Computed values

TiNbB3 in Cmcm
functional: r²SCAN
bulk modulus B: 267 GPa

K2ZnP2O7 in P42/mnm
functional: r²SCAN
bulk modulus B: 52 GPa

Zr3ZnN in Cmcm
functional: r²SCAN
bulk modulus B: 141 GPa

Lu3SnC in Pm-3m
functional: r²SCAN
bulk modulus B: 97 GPa

Ca4SeS3 in P4/mmm
functional: r²SCAN
bulk modulus B: 59 GPa

SrRuAl11 in C2/m
functional: r²SCAN
bulk modulus B: 88 GPa

Sr2Pd6SiB in R-3m
functional: r²SCAN
bulk modulus B: 113 GPa

LaV2Si2C in P4/mmm
functional: r²SCAN
bulk modulus B: 143 GPa